- rhombohedral WAl$_5$ in R32, +2.4% [1-100] uniaxial strain: HISS lowest ω$_{opt}$(Γ) (< 0 if imaginary) 157.1 cm-1
- orthorhombic CoGe in Pnma: r2SCAN-L volume 13.1 Å3/atom
- tetragonal Ni$_2$PdZn$_3$ in P4/mmm: r2SCAN ρ 9.405 g/cm³, avg. NN distance r$_{NN}$ 2.503 Å, unit-cell parameter a 2.955 Å, c lattice constant 8.491 Å, Ni-site bond length averaged over the 8 nearest neighbours 2.481 Å
- Zr2Pt2GePb in R3m: PBEsol formation energy per atom -0.87 eV per atom